DFT results

compound & space group & expt. & method & remark & result \\
\hline
Au$_{2}$Ca$_{2}$SiAs & P-6m2 & - & r2SCAN+rVV10 & - & degree of current spin polarization (negative when minority-spin dominated) 0.0 %; rms Fermi velocity 6.48 10⁵ m/s; min. plasma freq. over all directions 1.48 eV; ρ × λ 22.3 10⁻¹⁶ Ω m²; ρλ along the best axis 16.7 10⁻¹⁶ Ω m²; ρ$_{0λ}$ along the worst transport axis 67.0 10⁻¹⁶ Ω m² \\
B2 NaCl & Pm-3m & NaCl (Fm-3m): refractive index = 1.5 (293 K) & r2SCAN, of the electrons alone, at long wavelengths & - & real part of the refractive index 1.606; birefringence δ 0.000 \\
ZrRe & Pm-3m & - & r2SCAN+rVV10, for the best-conducting or the mean polarisation & - & ħω_p of the lowest plasmon (most conductive polarisation or polarisation average) 13.27 eV \\
RuSrPH & P4/nmm & - & r2SCAN+rVV10 & - & cell volume per atom 17 Å³/atom \\
Lu3Ni2Ge3 & Cmcm & - & r2SCAN & - & heat of formation -0.8 eV atom⁻¹ \\
sodium cadmium technetium oxide Na$_{3}$CdTcO$_{6}$ & C2 & - & HSE06 & - & calculated E$_{g}$^dir 2.17 eV \\
β-gallium monoselenide & P6$_{3}$/mmc & - & rev-vdW-DF2 & - & magnetic moment 0.0 μB per atom \\
intermetallic Li$_{2}$Cd$_{3}$ & P4/mbm & - & r2SCAN & - & flat-surface absorptance averaged over the solar spectrum 19 %; quasi-static Q$_{LSPR}$ (−ε$_{1}$/ε$_{2}$) at 300 nm 2.68; R at 300 nm 78 %; visible light transmission (VLT) at 10 nm film thickness 24 %; reflectance contrast between polarisations at 300 nm 2 points \\
LiBO2 & P21/c & - & r2SCAN+rVV10 & without LO-TO splitting & highest phonon wavenumber at q = 0 (without LO–TO splitting) 1490 cm⁻¹ \\
intermetallic Zr$_{3}$Ga & I-4 & - & r2SCAN & - & degree of current spin polarization (negative when minority-spin dominated) 27 %; min. plasma freq. over all directions 1.43 eV; ħω_p (largest principal component) 1.60 eV; ρ × λ 33.4 10⁻¹⁶ Ω m²; ρλ along the best axis 29.4 10⁻¹⁶ Ω m²; ρ$_{0λ}$ along the worst transport axis 35.8 10⁻¹⁶ Ω m² \\
TcTi2B2 & P4/mbm & - & PBEsol & - & ρ(300 K) for 8 nm × 8 nm wire 14.6 μΩ·cm \\
CrSBr & F-43m & - & r2SCAN+rVV10 & - & electron band mass 0.66 m_e \\
sodium calcium osmium hydride Na$_{2}$CaOsH$_{6}$ & R-3 & - & HSE06 & - & calculated energy gap 3.9 eV \\
ordered K$_{0.5}$Na$_{0.5}$N$_{3}$ & Cmme & - & r2SCAN, of the electrons alone, at long wavelengths & - & real part of the refractive index 1.607; birefringence δ 0.255 \\
lutetium tantalum boride LuTa$_{2}$B$_{6}$ & P6/mmm & - & r2SCAN & - & bandwidth of hyperbolic dispersion 0.00 eV; metric chroma (C*) 4; CIELAB lightness 78; colour coordinate a* -2; CIE b* 3; minimum plasma frequency over polarization directions 4.75 eV \\
intermetallic YbAg$_{5}$ & P6$_{3}$mc & - & r2SCAN & - & magnetic moment 0.0 μB per atom \\